According to r2SCAN meta-GGA, a Ge dangling bond (backed by two Ge and one O) near the interface of HfO2 on Ge(001) (0.4 Å into the Ge from interface 2, the lower (001) face of Ge against HfO2, total charge 0, reaction: Ge-H + H2O → Ge-OH + H2) (remark: one path at one site in one model; an end point may not be fully relaxed; may include a change elsewhere in the stack; more than one step, with one saddle converged; not checked against measurements) has an energy of the transition state relative to the neutral passivated site alone and H2O in the gas of 0.11 eV. At the RPBE level, a threefold-coordinated Si atom with one dangling bond and three Si neighbours, near the interface between HfO2 and Si(001) (0.7 Å into the Si from interface 2, the lower (001) face of Si against HfO2, total charge 0, reaction: Si-Cl + H2O → Si-OH + HCl) (remark: one path at one site in one model; an end point may not be fully relaxed; more than one step, with one saddle converged; not checked against measurements) shows an energy of the transition state relative to the neutral passivated site alone and H2O in the gas of 2.02 eV. According to RPBE, a Si dangling bond (backed by two Si and one Ge, a centre of the Pb family) near the interface of SiO2 on Si0.75Ge0.25(001) coherently strained to Si (0.9 Å into the Si0.75Ge0.25 from interface 1, total charge 0, reaction: Si-F + H2O → Si-OH + HF) (remark: one path at one site in one model; not checked against measurements) has an energy of the transition state relative to the neutral passivated site alone and H2O in the gas of 1.44 eV and an energy of the final state relative to the neutral passivated site alone and H2O in the gas of 0.61 eV. At the r2SCAN meta-GGA level, a threefold-coordinated Ga atom with one dangling bond and three N neighbours, near the interface between SiO2 and the polar faces of Al0.25Ga0.75N (0.6 Å into the Al0.25Ga0.75N from interface 1, the metal face, (0001), of Al0.25Ga0.75N against SiO2, total charge 0, reaction: among the atoms of Ga-H + H2O, a step that breaks Ga-H and O-H and forms Ga-O and H-H) (remark: one path at one site in one model; a more direct path may be much lower; not checked against measurements) shows an energy of the transition state relative to the neutral passivated site alone and H2O in the gas of -1.26 eV.